Simulation summary

r2SCAN+rVV10 run on Q³ α-cristobalite SiO2(101) surface (4.9 SiOH nm⁻²), band of the Si-O stretch of O bonded to Mg and Si (one mode per cell) at the reacting site after the step O-SiMe3* + MgCp2 → O-Mg(C5H5)* + Si(C5H5)Me3 (earlier: SiMe3(NMe2) binds at O-H and loses NMe2 as HNMe2), in-plane cell area of 1.6 nm² (remark: the product may have lower forms) finished: mean length of the stretching bonds = 1.588 Å, Cartesian force constant between the bond's two atoms (along the bond) = 32.7 eV/Å², share of the named motion in the band = 69 %